First-principles data

Q: What does PBEsol give for YNiSi2 [Cmcm]?
A: The net magnetic moment μ is 0.00 μB per atom.

Task: estimate the r²SCAN result for cubic perovskite MgAgF$_{3}$.
Answer: heat of formation -2.76 eV per atom

Task: estimate the r²SCAN result for NaYCu2P2 [P-3m1].
Answer: heat of formation -0.85 eV per atom

Task: estimate the HSE06 result for Ba2ZnBr3Cl3 [P3].
Answer: calculated bandgap energy 4.67 eV

Q: What does a learned potential, harmonic, on a structure that the potential relaxed and DFT didn't give for Cd$_{3}$Pd$_{2}$Y [P6/mmm, #191] (element: Y)?
A: The lowest Γ-point optical phonon frequency from a machine-learned potential (negative if imaginary) is -22 cm⁻¹, the ω$_{max}$(Γ) (MLIP, no LO-TO splitting) is 245 cm⁻¹, the lowest cell-doubling zone-boundary phonon frequency (MLIP, imaginary modes shown as negative) is -26 cm⁻¹, the largest imaginary phonon frequency from a machine-learning potential (given as negative, 0 if none) is -26 cm⁻¹ and the highest phonon frequency from a machine-learned interatomic potential is 255 cm⁻¹.

Q: What does r²SCAN give for La3Ni4As4O2 [I4/mmm]?
A: The net magnetic moment μ is 0.00 μB per atom.

Q: What does r²SCAN give for TaO$_{3}$CN [P2$_{1}$, #4]?
A: The volume is 15.0 Å^3/atom.

Task: estimate the PBEsol result for K$_{4}$Ge$_{2}$SiTe$_{6}$ [P1, #1].
Answer: ρ 4.09 g/cm3

Task: estimate the phonons alone in r²SCAN, at 300 K result for Cu$_{2}$HfP$_{2}$ [P$\bar{3}$m1, #164].
Answer: electron λ$_{mfp}$ (300 K, r2SCAN) 20.0 nm

Task: estimate the a learned potential, quasi-harmonic to first order, on a structure that the potential relaxed and DFT didn't result for NiMoB [Pnma, #62].
Answer: axial thermal expansivity (1/c)(dc/dT) at room temperature from an ML potential 8.7 10⁻⁶/K

Q: What does r²SCAN, for the best-conducting or the mean polarisation give for Cu$_{2}$NaO$_{3}$ [Cmmm, #65] (remark: above a zero of ε1 at 2.12 eV that is too damped to count)?
A: The energy ħω_pl of the lowest plasma resonance (highest-conductivity or mean polarisation) is 5.10 eV.

Task: estimate the r²SCAN result for Ti$_{4}$CN$_{3}$ [R$\bar{3}$m, #166].
Answer: net magnetic moment μ 0.00 μB per atom

Task: estimate the r²SCAN result for Au$_{2}$Nb$_{3}$ [I4/mmm, #139].
Answer: electron-phonon resistivity at room temperature along the direction of highest conductivity 25.63 μΩ·cm

Task: estimate the BSE on r²SCAN result for cubic K2LiAlF6 [Fm-3m].
Answer: linear dichroism in Li K-edge XAS 0.000 Mb and BSE depth of the lowest-energy Li K-edge XAS peak below the CBM 1.4 eV

Q: What does PBEsol give for SnInMgLi [P4mm, #99]?
A: The heat of formation is -0.23 eV per atom.

Task: estimate the HSE06 result for ZnGeAsP [Cc].
Answer: volume 21.4 Å^3/atom

Q: What does r²SCAN+rVV10 give for SnGa$_{4}$TeSe$_{3}$ [Pa$\bar{3}$, #205]?
A: The volume is 26.6 Å^3/atom.

Q: What does r²SCAN give for Ni$_{2}$P$_{3}$S [Pm, #6]?
A: The volume is 14.1 Å^3/atom.

Q: What does r²SCAN+rVV10 give for aluminium oxybromide [P2$_{1}$/c, #14]?
A: The volume is 20.9 Å^3/atom.

Task: estimate the GW (G0W0 from r²SCAN) result for K$_{2}$TeSe$_{2}$ [Cmc2$_{1}$, #36] (start: r²SCAN).
Answer: calculated bandgap energy 1.69 eV

Q: What does r²SCAN+rVV10 give for TiLi$_{3}$KS$_{4}$ [P$\bar{4}$3m, #215]?
A: The ρ is 1.74 g/cm3, the decomposition energy ΔE$_{d}$ (compound minus competing phases) is 38 meV per atom and the atomisation energy per atom is 4.08 eV per atom.

Q: What does r²SCAN give for OsP$_{3}$ [P2$_{1}$/c, #14]?
A: The heat of formation is -0.48 eV per atom.

Q: What does r²SCAN+rVV10 give for Na$_{2}$BF$_{5}$ [P2$_{1}$/c, #14] (spin polarization neglected)?
A: The heat of formation is -3.12 eV per atom.

Task: estimate the r²SCAN result for CaGaSnN3 [R3m].
Answer: electron effective mass m* 0.20 m_e